DFT results

- Al3V12C8 (P63/mcm): r2SCAN ρ_calc 5.28 g cm⁻³, E_hull (compound itself excluded from the hull) -12 meV/atom, cohesive energy per atom 6.19 eV per atom, D(EF) 0.45 per eV per atom
- Al2Cu7O10 (P-1), (001) surface plane: r²SCAN+U+rVV10 specific surface energy 0.70 J/m²
- AgPd2Zr6 (I4/mmm), (107) surface plane: r2SCAN work function Φ 3.65 eV
- Al2HgLi2S5 (C2), (111) surface plane: r2SCAN specific surface energy 0.56 J/m²